Computed values

a-In–Ga–Zn–O with cation ratio In:Ga:Zn = 3:1:2, O atom (bonded to 3 In and 1 Zn at 1.93 to 2.25 Å), melt-quench model no. 3, without defects / r2SCAN with semicore states (remark: such values missed their lab check; a learned potential made the glass) / ¹⁷O NMR quadrupolar coupling parameter C_Q: 2.90 MHz
a-In–Ga–Zn–O with cation ratio In:Ga:Zn = 4:1:1, O atom (bonded to 3 In and 1 Ga; to 4 In without the defect; 3.78 Å from the defect) at an O vacancy (charge +2; the missing O was bonded to 3 In and 1 Ga; nearest metals In at 2.2 Å, In at 2.3 Å, In at 2.4 Å, Ga at 2.4 Å and In at 3.1 Å) / LAK on r2SCAN geometries (remark: such values missed their lab check; a learned potential made the glass) / ¹⁷O NMR quadrupolar coupling parameter C_Q: -2.02 MHz
amorphous InGaZnO4 (cooled at 270 K/ps), O atom (bonded to 1 In, 1 Ga and 2 Zn; 3.62 Å from the defect) at interstitial H (charge +1; as a hydroxyl; nearest metals Zn at 2.4 Å, Zn at 2.5 Å, Ga at 2.6 Å, In at 2.8 Å and Zn at 2.8 Å) / LAK on r2SCAN geometries (remark: such values missed their lab check; a learned potential made the glass; includes a lasting rearrangement of the glass) / ¹⁷O NMR quadrupolar coupling parameter C_Q: -1.41 MHz
non-crystalline In-Ga oxide of metal composition In:Ga = 3:1, O atom (bonded to 2 In and 1 Ga; 2.76 Å from the defect) at interstitial H (charge -1; as H on metal; nearest metals In at 1.9 Å, In at 2.0 Å, In at 3.2 Å, In at 3.4 Å and In at 3.5 Å) / HSE06 on r2SCAN geometries (remark: such values missed their lab check; a learned potential made the glass; usually not the lowest form at this charge) / ¹⁷O NMR quadrupolar coupling parameter C_Q: 6.34 MHz